Simulation summary

Calculations on the aqueous cleavage of the Si-N bond of Si(OH)3-NHSi(OH)3 (a cluster model of silicon nitride) by HF with H3O⁺ (3 further explicit waters, etchant at 1 mol/L, its parts already together, associative path) with ωB97M-V/SMD//B3LYP-D4 (remark: this method missed its lab check; the change with temperature is unreliable; ωB97M-V's Si-N barriers are far below those from measured etch rates) yield a ΔG‡ at 80 °C (maximum rise in G from the reactants or any prior minimum) of 29.4 kJ mol⁻¹ and a log10 of the per-bond transition state theory rate in s⁻¹ at 80 °C with 1 M preformed etchant complex of 8.5. Calculations on the aqueous cleavage of the Si-O bond of SiF3-OB(OH)3⁻ (a cluster model of borosilicate glass) by OH⁻ (3 further explicit waters, etchant at 1 mol/L, associative path) with ωB97M-V/SMD//B3LYP-D4 (remark: this method missed its lab check; the change with temperature is unreliable; continuum solvation is poor at so high a charge) yield a ΔG‡ at 80 °C (maximum rise in G from the reactants or any prior minimum) of 63.0 kJ mol⁻¹ and a log10 of the reaction rate per bond in 1/s from the Eyring equation at 80 °C with 1 M etchant of 3.5. Calculations on HF attack on a WO<sub>2</sub>(OH)-OWO<sub>2</sub>OH cluster representing WO<sub>3</sub> with W–O bond rupture in aqueous medium (3 added explicit waters, c(etchant) = 1 mol/L, via initial addition of the new group to the metal) with ωB97M-V/SMD//B3LYP-D4 (remark: this method missed its lab check; the change with temperature is unreliable; the metal has fewer neighbors than in many solids, so may react far more easily than its film; the metal may hold too few waters; ωB97M-V's barriers on metals are below measured ones; forms with a further bridge, which can be much lower, were left out) yield a ΔG‡ at 80 °C (maximum rise in G from the reactants or any prior minimum) of 47.0 kJ mol⁻¹ and a log10 of the reaction rate per bond in 1/s from the Eyring equation at 80 °C with 1 M etchant of 5.9. Calculations on the aqueous cleavage of the Si-O bond of Si(OSiH3)F2-OSiH3 (a cluster model of SiO2) by NH3 (3 further explicit waters, etchant at 1 mol/L, associative path) with ωB97M-V/SMD//B3LYP-D4 (remark: this method missed its lab check; the change with temperature is unreliable) yield an effective activation Gibbs energy at 80 °C (maximum rise above the lowest preceding minimum, reactants and off-path minima included) of 67.9 kJ mol⁻¹ and a log10 of the reaction rate per bond in 1/s from the Eyring equation at 80 °C with 1 M etchant of 2.8.